Simulation summary

A (11-20) slab of InGaP2 (R-3m, #166) (6.0 Å thick layer) was studied in r2SCAN meta-GGA, where its surface energy equals 0.8 J/m2.
A (10-10) slab of PdAuIn2 (P-3m1, #164) (3.6 Å thick layer) was studied in r²SCAN+SOC (remark: doubtful: it includes the strain energy of another functional's geometry), where its surface energy equals 0.8 J/m2.
Within r²SCAN+SOC, a (001) slab of Pt2Cu (I4/mmm, #139) (22.3 Å thick layer) is found to have a surface energy of 2.0 J/m2.
Within MS2, a (100) slab of PbS2 (Pnnm, #58) (10.8 Å thick layer) (remark: doubtful: it includes the strain energy of another functional's geometry) is found to have a surface energy of 0.4 J/m2.
Within PET-OMat-S (machine-learned potential), the (11-20) surface of Pr2O2S (P-3m1) (3.9 Å film) is found to have a surface energy of 0.9 J/m2.
A (010) slab of Mg2ZnO3 (Ama2, #40) (4.0 Å thick layer) was studied in rigid-ion Morse (force field), where its surface energy equals 0.9 J/m2.
A (101) slab of AgCu (P4/nmm, #129) (8.3 Å thick layer) was studied in r²SCAN+D3(BJ) (remark: doubtful: it includes the strain energy of another functional's geometry), where its surface energy equals 1.7 J/m2.
A (11-20) slab of La2RuSi (R3m, #160) (4.2 Å thick layer) was studied in r²SCAN+SOC (remark: doubtful: it includes the strain energy of another functional's geometry), where its surface energy equals 1.0 J/m2.
The (11-20) surface of KLiMnCl6 (P312) (6.2 Å film) was studied in DFT (PBEsol), where its surface energy equals 0.3 J/m2.
Within GAM, the (010) surface of ZrGe (Cmcm) (5.0 Å film) (remark: doubtful: it includes the strain energy of another functional's geometry) is found to have a surface energy of 1.5 J/m2.
The (110) surface of HfZrO4 (I41/amd) (3.6 Å film) was studied in N12 (remark: doubtful: it includes the strain energy of another functional's geometry), where its surface energy equals 0.9 J/m2.
A (10-10) slab of YRh4Ga2Al (R-3m, #166) (6.2 Å thick layer) was studied in HSE12s (remark: doubtful: it includes the strain energy of another functional's geometry), where its surface energy equals 1.8 J/m2.
A (010) slab of Ba3Au4Cu2 (C2/m, #12) (9.2 Å thick layer) was studied in optB88-vdW (remark: doubtful: it includes the strain energy of another functional's geometry), where its surface energy equals 1.0 J/m2.
Within r²SCAN+rVV10, a (010) slab of Rb2NaMnO4 (P21/m, #11) (5.9 Å thick layer) (remark: doubtful: it includes the strain energy of another functional's geometry) is found to have a surface energy of 0.4 J/m2.
Within DFT (PBEsol), a (001) slab of Co2Ni (I41/amd, #141) (5.2 Å thick layer) is found to have a surface energy of 2.9 J/m2.
Within PET-MAD-S 1.6 (machine-learned potential), a (001) slab of Ag2Te3 (Immm, #71) (5.0 Å thick layer) is found to have a surface energy of 0.2 J/m2.
Within DFT (PBEsol), the (10-11) surface of LiCo6Ge6 (P6/mmm) (11.2 Å film) is found to have a surface energy of 1.8 J/m2.
A (001) slab of Zr2CrN3 (Immm, #71) (9.3 Å thick layer) was studied in r²SCAN+rVV10 (remark: doubtful: it includes the strain energy of another functional's geometry), where its surface energy equals 3.0 J/m2.
A (010) slab of IrSb2 (P21/c, #14) (6.6 Å thick layer) was studied in TPSS (remark: doubtful: it includes the strain energy of another functional's geometry), where its surface energy equals 1.1 J/m2.
Within BLYP, a (110) slab of IrGaGe2 (Cmcm, #63) (3.6 Å thick layer) (remark: doubtful: it includes the strain energy of another functional's geometry) is found to have a surface energy of 0.5 J/m2.
Within DFT (PBEsol), a (11-20) slab of LuAuSi (P-6m2, #187) (4.3 Å thick layer) is found to have a surface energy of 1.6 J/m2.
A (001) slab of La2Rh2Zn (C2/c, #15) (7.7 Å thick layer) was studied in HSE06 hybrid DFT (remark: doubtful: it includes the strain energy of another functional's geometry), where its surface energy equals 1.2 J/m2.
Within MACE-MPA-0 (machine-learned potential), the (100) surface of NiCu5 (C2/m) (11.3 Å film) is found to have a surface energy of 1.6 J/m2.
Within DFT-LDA, a (100) slab of HCdOF (Pmn21, #31) (12.1 Å thick layer) is found to have a surface energy of 0.9 J/m2.